Computed values

Formula	Space group	System	Functional	Remark	Result
Nb(N(CH3)2)5 + H2O2 → Nb(N(CH3)2)4(OOH) + HN(CH3)2 (gas phase)	-	-	PBE0-D3(BJ)//ωB97X-D3(BJ)	the same calculation in ωB97M-V missed its lab check on transition metals' reaction enthalpies	ΔrH(298 K) -69.2 kJ mol⁻¹
exchange reaction Al(CH3)2Cl(g) + SiH2I2(g) → Al(CH3)2I(g) + SiH2ClI(g)	-	-	transition-state theory with Eckart tunneling on PW6B95-D3(BJ)//ωB97X-D3(BJ)	not checked against measurements	log₁₀ of the rate coefficient in cm³ molecule⁻¹ s⁻¹ at 100 °C in the high-pressure limit -20.5; log₁₀ of the rate coefficient in cm³ molecule⁻¹ s⁻¹ at 200 °C in the high-pressure limit -19.4; log₁₀ of the rate coefficient in cm³ molecule⁻¹ s⁻¹ at 300 °C in the high-pressure limit -18.7; log₁₀ of the rate coefficient in cm³ molecule⁻¹ s⁻¹ at 400 °C in the high-pressure limit -18.1
bare AlN(10-10)	-	ordered monolayer of the thiol C4H10S (R-SH → RS* + H*, R = butyl, H* on a surface anion), 2.59 molecules per nm², 2 per cell	rev-vdW-DF2	-	number of gauche dihedrals in the tail chains 0 per cell; number of adsorbate–surface bonds averaged over the molecules 2 per molecule; mean S_ads–Al_surf bond length 2.47 angstrom
nickel trialuminide (NiAl3)	Pnma, No. 62	cementite-type structure, axes c < a < b, in tension along [001], other stresses relaxed	DFT (r2SCAN)	-	d(Ni–Al) of the most stretched bond at tensile strain ε = 12.5% 3.160 angstrom; d(Ni–Al) of the most stretched bond at tensile strain ε = 13.8% 3.221 angstrom; d(Ni–Al) of the most stretched bond at tensile strain ε = 15% 3.284 angstrom; d(Ni–Al) of the most stretched bond at tensile strain ε = 16.2% 3.353 angstrom; d(Ni–Al) of the most stretched bond at tensile strain ε = 17.5% 3.416 angstrom
aqueous conversion of [In(H2PO4)3(H2O)3] (octahedral, singlet, ligand bound by 3 phosphoryl O, protonated at phosphoryl O ×6) to [In(H2PO4)3(H2O)4] (capped trigonal prismatic, singlet, ligand bound by 3 phosphoryl O, protonated at phosphoryl O ×6)	-	balanced by liquid water; ligand, in any protonation state: phosphate	ωB97M-V/SMD//B3LYP-D4 with 12 explicit outer waters and a learned potential's vibrations	not checked against measurements; unsure by about 10 kJ/mol	change in standard Gibbs free energy at 25 °C 38.0 kJ mol⁻¹
monoclinic zirconium dioxide	-	Mo replacing Zr, charge +1, spin 1/2, about C1 symmetry, nucleus: Mo with 7 O at 1.88 to 2.31 Å, part of the defect and with the most spin	hybrid DFT (HSE06)	not checked against measurements	eQV_zz/h for ⁹⁵Mo 10.5 MHz; EFG asymmetry parameter η 0.29
elementary step *SiClI2 → *SiClI + *I on the Ni/Si-terminated (010) facet of NiSi in the cell setting with b < a < c	-	-	rev-vdW-DF2	this method missed its lab check; the barrier may be too low, as DFT didn't follow the whole path	Ea from the adsorbed reactant 0.05 eV
alpha-Al2O3	R-3c	C on O's site next to Zn on Al's site, charge 0, spin 1/2, about C1 symmetry, nucleus: Al with 5 O at 1.85 to 1.99 Å and 1 C at 2.04 Å, 2.04 Å from the atom with the most spin	DD-PBE0 on HSE06 geometries	this charge is never the stable one	²⁷Al CQ -5.35 MHz; spin density integrated over the atom's Voronoi cell 0.032 electrons
adsorbed HCOOH on Mo(110) with preadsorbed N(CH3)2 at 4.5 per nm²	-	1.12 nm² cell	rev-vdW-DF2	the layer rearranges into a higher form than its reference, and a lower one may exist	shortest adsorbate-to-substrate O–Mo bond distance 2.14 angstrom; shortest adsorbate-to-substrate C–Mo bond distance 2.17 angstrom; longest O–C bond in the adsorbed species 1.47 angstrom; length of the C–H bond in the adsorbed state 1.10 angstrom; length of the O–H bond in the adsorbed state 0.98 angstrom
oxygen vacancy with 2 incorporated hydrogen atoms near the interface of amorphous ZrO2 on amorphous SiO2	-	1.2 Å into the amorphous ZrO2 from interface 1	hybrid DFT (HSE06)	one site in one model	M_tot (spin) for charge state +1 1 μB; peak single-atom spin from Hirshfeld population analysis, on Zr, in the +1 charge state 0.45 μB
bare zinc-blende ZnS(110)	-	surface Zn atom (bonded to 3 S, and to O of the adsorbate; 0.3 Å below the adsorbate-free surface's top heavy atom) beside intact adsorbed MeOH, coverage 0.82 per nm²	r2SCAN on r2SCAN+rVV10 geometries	-	ground-state QTAIM charge of Zn 1.01 e; Bader atomic charge q(Zn) in the core-hole final state, hole charge counted 1.52 e
silicon carbide (SiC)	F-43m, No. 216	Ge_Si substitutional defect in the Si core of a pure-edge Lomer dislocation, Burgers vector 1/2⟨110⟩, line along ⟨110⟩, glide plane (001), core structure: 5/7 ring, one defect per 12.3 Å of line	DFT (r2SCAN)	this method missed its lab check in Si; the crystal between the cell's cores is strongly sheared	binding energy to the dislocation in charge state 0 (positive = attractive) 0.44 eV
RuAl(110), terrace coverage 4.0 F/nm²	-	etch step *RuF + *F → RuF2(g) (the Ru is an adatom, and takes F from the terrace), 1.00 nm² cell	RPBE//r2SCAN+rVV10	not checked against measurements; its electronic state is in doubt; r2SCAN+rVV10's magnetism here may be an artefact; the open-shell product is less sure	max_(i<j) (Ej − Ei) along the reaction path, including desorption 3.61 eV
palladium at the (11-21)[1-100] symmetric tilt grain boundary in hcp ruthenium	-	one solute atom per 0.84 nm²	DFT (r2SCAN)	not checked against measurements; the host has moments that may be an artifact	free-surface segregation energy, ΔE_seg^FS, relative to substitutional solute in bulk Ru, with the solute where cleavage leaves it (negative = segregation favored) -1.39 eV
low-density non-crystalline InGaZnO4 (mass density 5.53 g/cm³)	-	Ga atom (neighbours O at 1.85, 1.87, 1.91, 1.97 and 2.10 Å; nearest metal Zn at 2.71 Å; 2.73 Å from the defect) at interstitial H (charge +1; as a hydroxyl; nearest metals Zn at 2.4 Å, Ga at 2.7 Å, Zn at 2.8 Å, Ga at 2.8 Å and Zn at 2.9 Å)	HSE06 ΔSCF on r2SCAN geometries	not checked against measurements; a learned potential made the glass; without the cell's charged background, about 0.2 eV higher per unit of positive charge	Ga 2p XPS binding energy shift vs. the mean over Ga atoms in the defect-free film 0.12 eV
alpha-quartz germania	P3_121, No. 152	Au interstitial	r2SCAN with HSE06 band edges	a lower state may be missing; spin-orbit coupling matters here, and is left out; less sure for a partly filled d or f shell; an unsure finite-size correction; the host's gap may be too narrow	charge-state transition level (2+/+) referenced to the VBM 1.43 eV; charge-state transition level (2+/+) under the CBM 4.05 eV
ordered In0.5Ga0.5As	-	Ga primary knock-on atom (PKA), CuAu-ordered zinc blende structure, bonded to 4 As, 144-atom cell at 0 K, kicked about 3° off [111], 5° from pointing at a bonded neighbour, on a line that passes 0.2 Å from the As atom 2.5 Å ahead, one trajectory after a recoil of 13.1 eV	r2SCAN molecular dynamics	-	PKA kinetic energy at t = 654.39 fs 0.04 eV; PKA kinetic energy at t = 976.89 fs 0.02 eV
solid W(iPr-amd)(C3H7N)Cl3 (C3H7N has SMILES CC(C)[N-2])	-	molecular crystal, space group P21/c, 8 formula units per primitive cell, an ordered model of a disordered crystal	rev-vdW-DF2	-	average tungsten–chlorine bond length 2.380 angstrom; average tungsten–nitrogen bond length 2.015 angstrom; closest intermolecular Cl···H contact 2.56 angstrom; closest intermolecular C···H contact 2.58 angstrom; shortest intermolecular H···H distance 2.18 angstrom
polar Pca2_1 ZrO2(111) slab between the (0001) faces of two ruthenium electrodes shorted together	-	6 cation planes thick, hcp Ru strained to fit the film, abrupt single-domain model, polarization counted from cubic fluorite, with 1/2 F added for each outermost cation at its top interface, polarized away from the top interface	PBEsol on r2SCAN+rVV10 geometries	not checked against measurements	top-contact Schottky barrier for electrons minus that of the stoichiometric contact 0.07 eV
Ni substituting for Al at the Σ5 (310)[001] symmetric tilt grain boundary in L12 Al3Sc	-	one solute atom per 1.06 nm²	RPBE	not checked against measurements	segregation energy at the most stable site, relative to a substitutional site in bulk Al3Sc (negative = favorable segregation) -0.98 eV
TaN	P-6m2	Be migration by the interstitial mechanism	DFT (r2SCAN)	not checked against measurements	migration barrier within the (001) plane 4.45 eV; upper bound on the barrier to 3D long-range migration, Em 5.60 eV; solution energy at the highest saddle point, relative to bulk Be 7.71 eV
zincblende gallium(III) arsenide	F-43m, No. 216	Cl replacing As, net spin 1 μB at charge +1 and 0 μB at charge 0	hybrid DFT (HSE06)	one charge is never the lowest (negative U)	mass-weighted displacement ΔQ between charge states +1 and 0 13.50 amu^½ Å; maximum atomic displacement between charge states +1 and 0 0.92 angstrom
transition state for the gas-phase ligand-exchange reaction TiF4 + SnCl4 → TiClF3 + SnCl3F	-	singlet path, step 1 of 2	ωB97X-D3(BJ)	-	imaginary frequency magnitude 32 cm^-1; Σq_Hirshfeld (atoms of reactant 1) -0.09 e
a-SiBCN containing 8 at.% H (Si28B24N54C8H10 cell)	-	reaction B-C + HBr → B-Br + H-C of one molecule with one B-C bond, lowest found in a search over such bonds	r2SCAN+rVV10	barely checked against measurements; the glass is a bond-switching model; this glass's gap and easiest reactions may be those of defects; probably about 0.2 eV too low, to judge by coupled cluster on molecules; the molecule may have easier ways to react	transition-state energy relative to the gas-phase molecule and pristine glass 1.38 eV